DD-PBE0 on HSE06 geometries predicts that Be on B's site next to Si on B's site in h-BN [P63/mmc] (at the measured lattice, charge +1, spin 1/2, about C1 symmetry, nucleus: N with 2 B at 1.45 to 1.46 Å and 1 Be at 1.58 Å, with the most spin) has a ¹⁴N Fermi contact hyperfine constant of 17.8 MHz, a dipolar hyperfine coupling T of ¹⁴N (A∥ = A_iso + 2T) of 28.4 MHz, a CQ(¹⁴N) of 5.25 MHz and a net unpaired spin inside the atomic Voronoi polyhedron of 0.578 electrons. PBEsol on HSE06 geometries gives a N_i-Fe_Ga pair in GaN (charge 0, spin 2, about Cs symmetry, nucleus: N with 1 N at 1.31 Å, 1 Fe at 1.77 Å and 1 Ga at 1.86 Å, part of the defect, 1.77 Å from the atom with the most spin) a ¹⁴N Fermi contact hyperfine constant of 1.73 MHz, a dipolar hyperfine coupling T of ¹⁴N (A∥ = A_iso + 2T) of 4.47 MHz, a CQ(¹⁴N) of -2.94 MHz and a net unpaired spin inside the atomic Voronoi polyhedron of 0.287 electrons. r²SCAN on HSE06 geometries gives Ir on Al's site in wurtzite AlN [P63mc] (charge +1, spin 1/2, about C1 symmetry, nucleus: N with 3 Al at 1.87 to 1.92 Å and 1 Ir at 1.99 Å, 1.99 Å from the atom with the most spin) (remark: in a test radical the isotropic part was over 25% off the all-electron value) a ¹⁴N Fermi contact hyperfine constant of 13.7 MHz and a dipolar hyperfine coupling T of ¹⁴N (A∥ = A_iso + 2T) of 6.69 MHz. r²SCAN on HSE06 geometries gives a N_O-Mg_In pair in bixbyite In2O3 (charge +2, spin 1, on the In site with 6 O at a mean 2.19 Å, about C1 symmetry, nucleus: N with 1 O at 1.26 Å, 1 Mg at 2.33 Å and 2 In at 2.51 to 2.55 Å, part of the defect and with the most spin) (remark: in a test radical the isotropic part was over 25% off the all-electron value) a ¹⁴N Fermi contact hyperfine constant of 36.0 MHz and a dipolar hyperfine coupling T of ¹⁴N (A∥ = A_iso + 2T) of -17.4 MHz. PBEsol on HSE06 geometries gives a Ge_Si-Ge_Si pair in beta-Si3N4 [#176] (charge -1, spin 1/2, about C1 symmetry, nucleus: N with 2 Si at 1.66 to 1.69 Å and 1 Ge at 1.93 Å, 1.93 Å from the atom with the most spin) (remark: this charge is never the stable one) a ¹⁴N Fermi contact hyperfine constant of 80.4 MHz, a dipolar hyperfine coupling T of ¹⁴N (A∥ = A_iso + 2T) of 6.70 MHz, a CQ(¹⁴N) of -1.78 MHz and a net unpaired spin inside the atomic Voronoi polyhedron of 0.158 electrons. PBEsol on HSE06 geometries gives N on As's site next to Sn on Ga's site in zinc-blende GaAs [F-43m] (charge 0, spin 1/2, about C3v symmetry, nucleus: N with 3 Ga at 2.03 Å and 1 Sn at 2.37 Å, part of the defect and with the most spin) (remark: a mean over unlike nuclei or directions) a ¹⁴N Fermi contact hyperfine constant of 100 MHz, a dipolar hyperfine coupling T of ¹⁴N (A∥ = A_iso + 2T) of 6.01 MHz, a CQ(¹⁴N) of -0.24 MHz and a net unpaired spin inside the atomic Voronoi polyhedron of 0.168 electrons. DD-PBE0 on HSE06 geometries gives Cr_Si in sinoite (Si2N2O) (charge +1, spin 1/2, about C1 symmetry, nucleus: N with 1 Cr at 1.75 Å and 2 Si at 1.77 Å, 1.75 Å from the atom with the most spin) a ¹⁴N Fermi contact hyperfine constant of -13.3 MHz, a dipolar hyperfine coupling T of ¹⁴N (A∥ = A_iso + 2T) of -6.67 MHz, a CQ(¹⁴N) of 0.46 MHz and a net unpaired spin inside the atomic Voronoi polyhedron of -0.124 electrons.